One impact of a neutral 15 eV Ar atom on clean Si(100)-p(2×2) asymmetric-dimer surface after addition of 13.5 F/nm² (incident along the normal, aimed at a point 0.1 Å from the highest atom, which is F, on a line that passes 0.10 Å from F 1.0 Å above the top and 1.01 Å from Si 0.2 Å below the top, slab at 0 K) was studied in r2SCAN+rVV10 on r2SCAN geometries (remark: not checked against measurements; one trajectory, not a mean), where its residual energy change ΔE (relaxed slab and departed species at rest minus unperturbed slab and free projectile) equals 3.58 eV.